Calculated properties

Pb₂Sc (space group P6₂22, hexagonal) / hybrid DFT (HSE06) / theoretical electronic band gap: 0.00 eV
AlYO₃ (space group Pbcm, orthorhombic) / DFT (r2SCAN) / formation energy: -3.61 eV atom⁻¹ [experiment: AlYO3 (perovskite, Pnma): formation enthalpy -1813.4 kJ/mol (298 K)]
Hf₂ScCN₂ (space group P4/nmm, tetragonal) / DFT (r2SCAN) / cell volume per atom: 11.8 A^3/atom
Hf₂LuON₃ (space group Cmcm, orthorhombic) / DFT (r2SCAN) / cell volume per atom: 12.2 A^3/atom